Calculated properties

| crystal | symmetry | case | theory | remark | result |
|---|---|---|---|---|---|
| Si(100)-(2×1), with one H on each dimer atom | - | reaction Si-H* + Hf(NMe2)4 → Si-NMe2* + HfH(NMe2)3 (Hf(NMe2)4 = tetrakis(dimethylamido)hafnium) at a full inhibitor layer of butylphosphonic acid (bound by BuPO3H2 + H* → PC4H10O3* + H2; 5.1 per nm²), less one molecule per cell,, 1.18 nm² cell | optB88-vdW//r2SCAN+rVV10 | not checked against measurements; a structure isn't fully relaxed; a surface atom is drawn up, over an unknown barrier; from a constrained structure, not a true saddle; other bonds change too | transition-state level, with the zero of energy at the separated reactants 3.08 eV; ΔE‡ (from the adsorbed state) 4.06 eV |
| 2H-WSe2 | P63/mmc | Sb on W's site | HSE06 | this method missed its lab check | (0/−) level relative to the valence band maximum 0.54 eV; (0/−) level's depth below the conduction band minimum 0.98 eV |
| zinc-blende GaP | F-43m | Si on Ga's site, charge +1, no free-carrier scattering, 1e20 defects/cm³ | r2SCAN + T-matrix and Boltzmann transport | this method missed its lab check on dopants that give free carriers | phonon thermal conductivity at 300 K with the defect's mass mismatch but unchanged force constants 78.9 W/mK |
| CoSi$_{2}$ | Fm$\bar{3}$m | Ga at an interstitial site (Ga$_{\mathrm{i}}$) | RPBE + defect scattering theory | not checked against measurements; may not be converged with the cell's size | dρ_0/dc (c → 0) 4.77 μΩ cm per at.% |